Calculated properties

Co1 Si2 [Fm-3m], Pt diffusing interstitially
functional: r2SCAN
q_Bader(Pt) at the transition state: -1.79 e
μ(Pt) at the transition state: 0.0 μ_B
relaxation volume ΔV_rel at the transition state: 21.6 Å3
closest Pt-Si contact in the saddle-point configuration: 2.30 Å
closest Pt-Co contact in the saddle-point configuration: 2.67 Å

clean Rh(111) surface, C atom (bonded to 3 F and C; C-F 1.34 to 1.35 Å, C-C 1.51 Å) of intact adsorbed hexafluoroacetylacetone (enol), adsorbate coverage of 1.01 per nm²
functional: r²SCAN+rVV10
vertical position with respect to the top non-H surface atom prior to adsorption: 3.0 Å

fluorinated (10-10)-oriented wurtzite ZnO, fluorine areal density 11.9×10¹⁴ cm⁻², reaction ZnCl* + F* + SiCl4(g) → ZnCl2* + SiFCl3(g) at a top Zn atom (originally bonded to 4 F and 1 O), 1.34 nm² slab cell
functional: ωB97M-V//r²SCAN+rVV10
remark: not checked against measurements; a state may be metastable; the surface is metastable, as it has a lower form
ligand-uptake reaction energy: -0.96 eV

Si1 Ti1 [Pnma], unsupported Ø 0.82 nm nanowire with [001] axial orientation, made, periodic Ti9Si9 cell of 18 atoms, current parallel to the wire, at 300 K
functional: PBEsol on rescaled r²SCAN geometries
remark: not checked against measurements; very sensitive to the Fermi level
Sharvin conductance: 1.75 G₀
ballistic conductance per unit cross-sectional area: 0.257 ×10¹⁵ S/m²
specific ballistic conductance (G/A) divided by its bulk value: 1.05
conductivity relative to bulk at the same constant relaxation time: 0.477
majority-spin fraction of the ballistic conductance: 40 %

Cl_O in amorphous In-Zn oxide (In:Zn = 1:5), O site, d(O–Zn) = 1.94, 1.94, 2.03, 2.14 Å in the pristine structure
functional: DD-PBE0
remark: a learned potential made the glass; not checked against measurements; one site in one model
reaction energy ΔE for V_O (charge 0) + ½Cl2 → filled site (charge +1) with EF at the conduction band minimum (negative if favourable): -2.13 eV
reaction energy ΔE for V_O (charge +2) + ½Cl2 → filled site (charge +1) with EF at the conduction band minimum (negative if favourable): -1.99 eV

the gas-phase dissociative electron attachment e⁻ + FeI(CO) → FeI⁻ + CO
functional: ωB97M-V//ωB97X-D3(BJ)
remark: not checked against measurements
thermochemical threshold at 0 K: -0.21 eV

clean Ru(0001) surface, full inhibitor layer of benzenethiol (bound by PhSH → C6H5* + S* + ½ H2), surface cell area 1.57 nm², 1.9 molecules nm⁻²
functional: r²SCAN+rVV10
remark: the first product reacted further; this form may be reached only by further steps
⟨d(C–Ru)⟩ for bonds to the surface: 2.27 Å
mean charge of a molecule's largest adsorbed fragment from Bader analysis: -0.60 e
change in surface dipole moment per simulation cell from the uninhibited surface (positive when its positive end faces outward): 0.86 e Å

(Al, Sb) co-doped anatase TiO2 (2 Al_Ti + 2 Sb_Ti in 8 f.u.), space group C2/m, lowest-energy configuration sampled, fully relaxed at zero pressure, a ≤ b in the parent anatase frame, single domain, strain held fixed, 0 K
functional: r²SCAN+rVV10 with PBEsol's Born charges and ε∞
remark: this method missed its lab check
large-signal εr (E ∥ b, ±1 MV/cm): 30.3
induced polarisation along the b axis at 1 MV/cm: 2.59 μC cm⁻²
volumetric capacitive energy density at 1 MV cm⁻¹ along b: 1.28 J/cm³

non-crystalline In–Ga–Zn oxide with [In]:[Ga]:[Zn] = 2:1:1, In atom (bonded to 5 O at 2.04 to 2.22 Å), defect-free quenched configuration #2
functional: r²SCAN with semicore states
remark: such values missed their lab check, which had only other elements; a learned potential made the glass
¹¹⁵In quadrupolar coupling constant C_Q: 301 MHz

surface-bound CH3Br on silicon-terminated tetragonal WSi2(112)
functional: RPBE//rev-vdW-DF2
remark: the same calculation in rev-vdW-DF2 missed its lab check
Ead (negative = bound): 0.04 eV
energy of formation from CH4(g), HBr(g) and H2(g): 0.88 eV

gaseous [MoBr5]2
functional: PBE0-D3(BJ)
remark: a ground state's spin is unsure
shortest Mo-Br bond length (center to ligand): 2.403 Å
r_max(Mo–Br), central atom to ligand: 2.679 Å
q(Mo) of the central atom, IAO: 0.99 e
Bader charge of the central Mo atom: 1.81 e
r(M···M) between the two central atoms: 4.007 Å

gas-phase dissociative ionization e⁻ + HfEtCl2 → HfCl2 + C2H5⁺ + 2 e⁻
functional: r²SCAN-D4//ωB97X-D3(BJ)
remark: not checked against measurements
thermochemical threshold at 0 K: 11.23 eV

Ir [Fm-3m], Ir vacancy at the top of the slip by 1/6[11-2] on (111)
functional: RPBE on r²SCAN geometries
remark: not checked against measurements
segregation energy at the site closest to the fault plane (negative = bound): -0.128 eV

α-cristobalite SiO2(101) surface with 4.9 single silanol groups per nm², N atom (in C6H16HfN2; bonded to 2 C and Hf; one of 2 alike) of the adsorbed product of the step O-Hf(NEtMe)3* + H → O-Hf(NEtMe)2* + HNEtMe (earlier: Hf(NEtMe)4 binds at O-H and loses NEtMe as HNEtMe), adsorbate coverage of 0.61 per nm²
functional: r²SCAN ΔSCF on r²SCAN+rVV10 geometries
remark: its lab check passed, but had no case like this; the product may have lower forms
N 1s core-electron binding energy (CEBE) from the adsorbate-free substrate's vacuum level on a scale anchored to one measured line: 402.84 eV

(0001) surface of β-Si3N4 with 6.0 OH and 6.0 NH groups per square nanometre, MoOF4 adsorbed, in-plane cell area 1.50 nm²
functional: r²SCAN+rVV10
remark: includes a surface proton's move; the slab has a lower form
minimum Mo(molecule)–O(surface) distance: 1.94 Å
minimum F(molecule)–H(surface) distance: 1.71 Å
largest Mo-F bond stretch on adsorption: 11 %
net Bader charge of the adsorbed molecule: -0.33 e

non-crystalline In–Ga–Zn oxide with [In]:[Ga]:[Zn] = 1:3:6, Zn atom (neighbours O at 1.98, 2.00, 2.03 and 2.10 Å; nearest metal Ga at 3.19 Å; 2.49 Å from the defect) at interstitial H (charge 0; as H on metal; nearest metals Zn at 1.7 Å, In at 2.3 Å, Zn at 2.5 Å, Ga at 2.6 Å and Ga at 3.2 Å)
functional: HSE06 on r²SCAN geometries
remark: a learned potential made the glass; the structure isn't a minimum in HSE06; this form is never the stable one in HSE06
site-projected s spin magnetisation (PAW sphere): -0.002 electrons
p contribution to the atom's net spin in its projector augmented-wave (PAW) sphere: -0.002 electrons
l = 2 spin population in the atom's PAW augmentation sphere: 0.001 electrons

adsorbed MoOBr on Mo(110)
functional: rev-vdW-DF2
remark: this method missed its lab check on binding energies
harmonic free energy of adsorption at 10 Pa and 200 °C: -4.63 eV
harmonic free energy of adsorption at 10 Pa and 300 °C: -4.33 eV
harmonic free energy of adsorption at 10 Pa and 400 °C: -4.03 eV

4-layer stack of BN in Ab Ca Ac Cb stacking, stacking written from the bottom layer up, anion sites capitalized
functional: r²SCAN+rVV10
interlayer distance between the facing atomic planes of layers 1 and 2 from the bottom: 3.275 Å
interlayer distance between the facing atomic planes of layers 2 and 3 from the bottom: 3.273 Å
interlayer distance between the facing atomic planes of layers 3 and 4 from the bottom: 3.275 Å

fluorosilicate glass (SiOF) with 7% F (modelled as Si36F8O68), reaction Si-O + HCl → Si-Cl + H-O of one molecule with one Si-O bond, lowest found in a search over such bonds
functional: PBE0-D3(BJ) on r²SCAN+rVV10 geometries
remark: barely checked against measurements; the glass is a bond-switching model; probably about 0.2 eV too low, to judge by coupled cluster on molecules
ETS (vs. free gas + empty glass): 0.88 eV

clean Pt(111) surface, full inhibitor layer of butylphosphonic acid (bound by BuPO3H2 → PC4H10O3* + ½ H2), surface cell area 1.67 nm², 4.8 molecules nm⁻²
functional: optB88-vdW//r²SCAN+rVV10
remark: r2SCAN+rVV10 missed its lab check on layers' densities and losses; the full layer is bonded otherwise than a lone molecule
mean energy of reaction per molecule: -1.20 eV
reaction energy of putting back the most weakly held molecule: -1.73 eV

reaction Ni(tmeda)Cl2* + H* → Ni(tmeda)Cl* + HCl* on Ni-terminated δ-Ni2Si(100) (axes b < a < c), tmeda: tetramethylethylenediamine
functional: r²SCAN+rVV10//rev-vdW-DF2
remark: the same calculation in rev-vdW-DF2 missed its lab check; only an estimate, as no saddle converged
activation barrier from reactants adsorbed at infinite separation: 0.90 eV

the aqueous half-reaction [MoOF(OH)2(H2O)2] + e⁻ ⇌ [MoF(OH)4(H2O)]⁻
functional: LC-ωPBE-D3(BJ)/SMD//B3LYP-D4 with no outer waters and a literature proton hydration energy
remark: the same calculation in ωB97M-V/SMD missed its lab check; the method's mean absolute error on like measurements is 0.44 V
E°_red (vs. SHE): -0.71 V

amorphous In-Ga-Zn oxide (In:Ga:Zn = 4:1:1), O atom (bonded to 2 In, 1 Ga and 1 Zn; 2.71 Å from the defect) at an O vacancy holding two H (charge +2; as one H on metal and a hydroxyl; the missing O was bonded to 3 In and 1 Zn; nearest metals Zn at 1.9 Å, In at 2.1 Å, In at 2.2 Å, In at 2.4 Å and In at 3.6 Å)
functional: r2SCAN
remark: not checked against measurements; a learned potential made the glass; without the cell's charged background, about 0.2 eV higher per unit of positive charge; with the core hole its sign may differ
O 1s binding energy shift in the initial-state approximation, relative to the O mean in the pristine film: 0.11 eV
initial-state O 1s core-level binding energy shift relative to the same atom in the defect-free structure: 0.04 eV

gas-phase dissociative ionization e⁻ + SnMeBr → SnBr⁺ + CH3 + 2 e⁻
functional: PBE0-D3(BJ)//ωB97X-D3(BJ)
remark: not checked against measurements
thermochemical threshold at 0 K: 9.40 eV

the reaction CCHCHCCHC* → CHCCHCHC* + C* on Si-terminated C49-TiSi2(021) (axes a < c < b)
functional: r²SCAN+rVV10//rev-vdW-DF2
remark: not checked against measurements
reaction energy with each species adsorbed separately: -0.23 eV

HCl* + * → Cl* + H* on Si-terminated tetragonal MoSi2(112), with * a surface site
functional: harmonic transition-state theory on r²SCAN+rVV10//rev-vdW-DF2
remark: the same calculation in rev-vdW-DF2 missed its lab check on barriers
log10 of the rate constant of the forward reaction in s⁻¹ at 200 °C: 9.9
log10 of the rate constant of the forward reaction in s⁻¹ at 300 °C: 10.2
log10 of the rate constant of the forward reaction in s⁻¹ at 400 °C: 10.4
log10 of the site-normalized backward rate constant in s⁻¹ at unit coverages, 300 °C: -5.5
log10 γ at 300 °C, γ = reaction probability per gas-surface collision: -1.5

CH3C(CH)N adsorbed on the (110) facet of Mo3Si with Si as the terminating layer
functional: optB88-vdW//rev-vdW-DF2
remark: the same calculation in rev-vdW-DF2 missed its lab check
energy of formation from CH4(g), NH3(g) and H2(g): 2.26 eV

C2/m Al8Mo3(001), Al termination, smooth bare surface, cut with its top layer 1.16 Å above the next (Mo) layer, primitive surface cell, cell with β = 101°
functional: r2SCAN
remark: not checked against measurements
proportion of electrons scattered into another band on reflection: 0.09

non-crystalline In–Ga–Zn oxide with [In]:[Ga]:[Zn] = 3:1:2, O atom (bonded to 3 In and 1 Zn; 2.47 Å from the defect) at interstitial H (charge -1; as H on metal; nearest metals Ga at 1.7 Å, In at 1.9 Å, Zn at 2.2 Å, Ga at 3.0 Å and In at 3.4 Å)
functional: r2SCAN
remark: such values missed their lab check; a learned potential made the glass; the structure isn't a minimum in HSE06; usually not the lowest form at this charge
¹⁷O quadrupole coupling constant (C_Q): -1.31 MHz
η (EFG): 0.44

interstitial H near the interface of Al2O3 on GaN(0001), 1.3 Å into the GaN from interface 1, the Ga face, (0001), of GaN against Al2O3, bonded to 1 N at charge +1, bonded to 1 Ga at charge -1
functional: HISS
remark: one site in one model; a metastable level in HSE06; the H stays a proton, with its electrons on the stack's own atoms; its depth differs with its charge; the same calculation in HSE06 missed its lab check
thermodynamic charge-state transition energy (0/-1) from the valence band top of GaN: 2.51 eV

reaction IrCl2(a) → IrCl(a) + Cl(a) on IrSi(011), Si termination, b < a < c axis convention
functional: rev-vdW-DF2
remark: the saddle has no imaginary mode on a rigid slab
Ir–Cl distance in the transition state, breaking bond: 2.59 Å
q_Bader(ads) at the TS: -1.30 e
ZPVE correction to the forward barrier height: -0.01 eV

H-covered RuAl(110) at a coverage of 12.0 H atoms/nm², starting from the clean surface, 1.00 nm² slab cell
functional: r²SCAN+rVV10
remark: r2SCAN+rVV10's magnetism here may be an artefact; this method missed its lab check on level shifts
electronic work function: 4.93 eV
ΔΦ relative to the unmodified surface: 0.10 eV